Relaxed structures from a DFT study of the aqueous cleavage of the Si-As bond of SiH2(OH)-AsH2 (a cluster model of arsenic-doped silicon) by acid hydrolysis with H3O⁺; 3 further explicit waters

They can include metastable forms and fragments. Learned potentials proposed many of the starting structures.

The reactants' complex (1 As, 14 H, 5 O and 1 Si atoms, charge +1, singlet), relaxed in B3LYP-D4 in a continuum of water:
21
pbc="F F F"
O -0.106 -1.686 0.901
Si -1.719 -1.682 0.484
As -2.117 -0.027 -1.179
O 0.834 0.534 2.241
O 0.053 2.7 -1.176
O 1.677 -1.098 -1.125
O 1.844 1.225 -0.087
H 0.217 -0.928 1.448
H -2.008 -3.057 0.016
H -2.553 -1.361 1.671
H -1.736 -0.944 -2.334
H -3.603 -0.353 -1.266
H 1.459 0.399 2.972
H 1.497 1.044 0.843
H 0.143 1.121 2.594
H -0.72 2.106 -1.268
H 1.153 1.829 -0.553
H 1.082 -1.498 -0.446
H 2.5 -1.61 -1.092
H 0.267 2.979 -2.081
H 1.836 0.306 -0.562

The products' complex (1 As, 14 H, 5 O and 1 Si atoms, charge +1, singlet), relaxed in B3LYP-D4 in a continuum of water:
21
pbc="F F F"
O 1.087 -1.243 1.15
Si 0.642 -0.053 2.214
As 1.629 1.055 -1.761
O -0.128 1.213 1.471
O -1.374 -0.457 -1.738
O -2.484 0.892 0.085
O -0.661 -2.556 -0.527
H 1.862 -1.095 0.582
H -0.37 -0.665 3.089
H 1.842 0.447 2.915
H 2.539 1.592 -2.855
H 2.734 0.282 -1.056
H -2.846 1.746 -0.201
H -1.382 -2.974 -0.031
H -0.047 -2.187 0.152
H -1.119 -1.353 -1.261
H -0.514 0.006 -1.914
H 1.77 2.286 -0.877
H -1.705 1.104 0.653
H 0.398 1.832 0.937
H -1.873 0.126 -1.028

An intermediate (1 As, 14 H, 5 O and 1 Si atoms, charge +1, singlet), relaxed in B3LYP-D4 in a continuum of water:
21
pbc="F F F"
O 1.473 -1.077 0.592
Si 2.45 -0.368 -0.498
As 1.248 1.478 -1.481
O -0.523 -2.45 -0.27
O -2.209 -0.515 -1.081
O 0.141 0.615 2.391
O -1.831 1.508 0.706
H 0.687 -1.649 0.274
H 2.806 -1.219 -1.651
H 3.603 0.254 0.174
H -0.019 1.045 -2.14
H 2.05 2.184 -2.525
H -1.202 -1.777 -0.552
H -0.947 -2.975 0.426
H -0.184 0.118 3.158
H -3.145 -0.764 -1.067
H -2.125 0.228 -0.428
H 0.868 2.508 -0.47
H 0.635 -0.041 1.852
H -1.156 1.196 1.36
H -2.622 1.701 1.232

An intermediate (1 As, 14 H, 5 O and 1 Si atoms, charge +1, singlet), relaxed in B3LYP-D4 in a continuum of water:
21
pbc="F F F"
O -0.048 0.288 0.64
Si 1.457 -0.39 0.585
As 1.585 0.389 -1.983
O -1.581 1.643 -1.239
O 1.378 -0.931 2.383
O -1.047 -0.565 3.128
O -2.402 -0.431 -2.892
H -0.603 0.13 1.434
H 2.636 0.461 0.787
H 1.645 -1.75 0.06
H 2.904 0.095 -2.654
H 1.441 1.845 -2.345
H -1.005 1.201 -0.576
H -0.982 2.224 -1.733
H -3.37 -0.393 -2.913
H 1.892 -1.7 2.687
H 0.473 -0.916 2.844
H -1.225 0.011 3.89
H -1.664 -1.312 3.207
H 0.651 -0.219 -2.996
H -2.134 0.321 -2.313
